| crystal | symmetry | system | theory | remark | result |
|---|---|---|---|---|---|
| MgSc2Fe | P4/mmm | +2% biaxial strain in the (001) plane | r²SCAN | - | strain component in the direction normal to (001) -2.097 % |
| orthorhombic Au₂GeSe₃ | Cmc2₁ | +1.5% biaxial (100) strain at constant perpendicular cell length | r2SCAN+D3(BJ) | - | hole effective mass (harmonic mean over directions) 0.784 mₑ; strain energy per atom 2.215 meV per atom; half-trace of the in-plane stress tensor (compression negative) 1.008 GPa |
| Ti2Ru2CoCuAl2 | P-4m2 | P-4m2 order with 33% unlike pairs | SOGGA | - | mean atomic volume 13.1 A^3/atom |
| monoclinic Sr₂Mg₂ZnAu₃Al₄ | Cm | - | r²SCAN | - | average Al-site bond length (first coordination sphere) 2.703 Å |
| triclinic C₂₀H₁₄N₂ | P1̄ | P = 2 GPa | r2SCAN+D3(BJ)-ATM | - | hole effective mass (harmonic mean over directions) 2.592 mₑ |
| orthorhombic Fe₂CoNi₅ | Pmmm | ε_[001] = +1.2%, uniaxial | GGA-PBEsol | - | longest Co–X distance (X = first-shell neighbor) 2.479 Å; mean ε_trans -0.422 % |
| monoclinic Fe₂Pd₈Co | C2/m | - | r²SCAN | - | average distance from the Co site to its 12 nearest neighbors 2.743 Å |
| orthorhombic TaMo₃Ni₂Co₂ | Fmm2 | at the lattice parameters of TaMo₃Rh₂Co₂ | r²SCAN | - | mean nearest-neighbor separation 2.643 Å; average distance from the Ni site to its 12 nearest neighbors 2.708 Å |
| cubic RhNiZnGa | F4̄3m | +3.6% biaxial (110) strain at constant perpendicular cell length | r²SCAN | - | density of states within about 0.2 eV of the Fermi energy 0.504 states/eV per atom; Fermi velocity averaged over the Fermi surface 4.534 10⁵ m/s; strain energy per atom 38.12 meV per atom; half-trace of the in-plane stress tensor (compression negative) 12.19 GPa |
| cubic WCo₇ | Fm3̄m | biaxially strained by +1% in the (001) plane | LDA | - | strain energy per atom 1.726 meV per atom; half-trace of the in-plane stress tensor (compression negative) 2.837 GPa |
| C2H12F6N2Si | C2/c | - | r2SCAN+D3(BJ) | - | calculated min. direct gap 7.882 eV |
| triclinic Cr₂VNb₂N₅ | P1 | - | PET-OMat-S (machine-learned potential) | - | mean atomic volume 9.7 A^3/atom |
| V2TiSi2C5 | P3m1 | +1% biaxial strain in the (0001) plane | LDA | doubtful: the average over energy may be far from the value at the Fermi level itself, and can even change the other way | density of states within about 0.2 eV of the Fermi energy 0.496 states/eV per atom |
| Mg7Se6Te | R3m | - | r²SCAN | - | density 3.368 g cm⁻³; mean nearest-neighbor separation 2.583 Å; a-axis length 4.250 Å; c lattice constant 72.98 Å; average distance from the Mg site to its 4 nearest neighbors 2.605 Å |
| γ-TiAl | P4/mmm | +2.25% uniaxial strain along [110] | GGA-PBEsol | - | density of states within about 0.2 eV of the Fermi energy 0.932 states/eV per atom; Fermi velocity averaged over the Fermi surface 3.590 10⁵ m/s; strain energy per atom 2.933 meV per atom; uniaxial stress σ (positive in tension) 2.844 GPa |
| trigonal Ca₃Ag₂Sn₂P₄ | P3̄m1 | - | HSE | doubtful: it includes the strain energy of another functional's geometry | E_f -0.62 eV atom⁻¹ |
| In7GaP2As6 | Pmm2 | +1% biaxial strain in the (001) plane | GAM | - | strain energy per atom 1.236 meV per atom; half-trace of the in-plane stress tensor (compression negative) 0.681 GPa |
| orthorhombic Rb₂NaFeBr₆ | Immm | parallel magnetic moments | HSE | - | magnetic moment 0.50 μ_B/atom |
| La2Au6Zn | P-3m1 | - | PET-MAD-S 1.6 (machine-learned potential) | - | second-order elastic constant C44 23.26 GPa; Poisson's ratio νH in the Hill approximation 0.435; longitudinal sound velocity vl (polycrystalline) 2.909 km/s; isotropic aggregate VS 0.984 km/s; θD from elastic constants 119.6 K |
| rhombohedral Cd₃MgS₂Te₂ | R3m | - | MACE-MPA-0 (machine-learned potential) | - | lowest zone-center optical phonon frequency (negative if imaginary) 27.87 cm^-1 |
| orthorhombic YSc₂GaN₄ | Pmmm | - | GGA-PBEsol | without LO-TO splitting | top zone-centre optical mode 608 cm^-1 |
| cubic AuBiAs | P2₁3 | - | WC | - | density of states within about 0.4 eV of the Fermi energy 0.443 states/eV per atom |
| Co3Pd5 | P4/mmm | - | r²SCAN | - | magnetic moment 0.97 μ_B/atom |
| trigonal HgB₂C₈N₈ | P3̄m1 | at the lattice parameters of ZnB₂C₈N₈ | rev-vdW-DF2 | - | B0 29 GPa |